Computed values

A surface Al atom (bonded to 5 Al, and to O and N of the adsorbate; 0.4 Å above the adsorbate-free surface's top heavy atom) beside intact adsorbed N2O on bare Al(111) slab (surface concentration Γ = 0.91 nm⁻²) was studied in PBEsol ΔSCF on r2SCAN+rVV10 geometries (remark: its lab check passed, but had no case like this; at best metastable, as a reacted form is lower), where its Al 2p3/2 core-level binding energy relative to EF (calibrated against one experimental peak) equals 73.13 eV and its Al 2p3/2 CLS relative to the substrate component equals 0.48 eV.